DFT results

Within DFT-PBEsol, a neutral vacancy on the Zn sublattice (site 2 of 3) in Cd1 Hg1 S5 Zn3 in No. 8 (30 atoms per supercell) (remark: doubtful: the moment doesn't fit the electron count, so bands are partly filled on this k-mesh) is found to have a net spin magnetic moment per cell of 0.938 μB and a maximum atom-resolved spin moment of 0.128 μB.

Within DFT-PBE, a neutral vacancy on the Zn sublattice in ZnGeP₂ (zinc germanium diphosphide) in No. 115 (32 atoms per supercell) (remark: doubtful: the moment doesn't fit the electron count, so bands are partly filled on this k-mesh) is found to have a net spin magnetic moment per cell of 0.616 μB and a maximum atom-resolved spin moment of 0.099 μB.

Within DFT-PBEsol, Ag substituting for Mg (4-fold site) in Mg2Ti3O8 in P63mc (1 in 4) is found to have a net spin magnetic moment per cell of 1 μB and a maximum atom-resolved spin moment of 0.354 μB.

Within DFT-PBE, Sb replacing Pb in PbTiO₃ (lead(II) titanate) in No. 2 (1 in every 8 substituted) (remark: doubtful) is found to have a net spin magnetic moment per cell of 0.332 μB and a maximum atom-resolved spin moment of 0.066 μB.